DFT results

| Crystal | Space group | Functional | min. optical phonon freq. at Γ (imag. as negative) [cm-1] |
|---|---|---|---|
| PtS$_{2}$Se$_{2}$Sn | P2/m | LDA | 95.83 |